Computed values

Zn₂IrY₃Mg₃(101̄0) slab [P6̄2m, #189], 6.2-Å-thick slab by PBEsol → theoretical band-gap energy 0.00 eV
MoTi₃C₃(0 0 1) slab [Cmcm, #63], 6.4-Å-thick slab by PBEsol → theoretical band-gap energy 0.00 eV
PbGe₃Si₁₄C₂ [Pm, #6] by HSE06 → theoretical band-gap energy 0.00 eV
MnCr₂(0001) slab [P3̄m1, #164], 12.2-Å-thick slab by HSE06 (remark: doubtful) → theoretical band-gap energy 0.00 eV
Cu₇Ag(1 1 0) slab [P4/mmm, #123], 3.7-Å-thick slab by LDA → theoretical band-gap energy 0.00 eV
NbTiSi(101̄0) slab [P6̄2m, #189], 11.7-Å-thick slab by mBEEF → theoretical band-gap energy 0.00 eV
ordered In₀.₂Ga₀.₈P(112̄0) slab [R3m, #160], 3.9-Å-thick slab by r2SCAN → theoretical band-gap energy 2.09 eV
chalcopyrite cadmium tin arsenide by HSE06 → theoretical band-gap energy 0.31 eV; vs experiment: band gap = 0.26 eV (chalcopyrite)
Sn₅Ag₆Ca₃Si [Fmm2, #42] by HISS → theoretical band-gap energy 0.00 eV
In₂Ir, (110) surface slab, thickness ≈ 9 Å, Mg substituted for the outermost In by HSE06 → theoretical band-gap energy 0.00 eV
AuCo₂V₂(1 0 0) slab [P4/mbm, #127], 10.2-Å-thick slab by HSE06 → theoretical band-gap energy 0.00 eV
Ba2HfOS3 [Immm], (010) surface, 5.0 Å film by HSEsol → theoretical band-gap energy 3.58 eV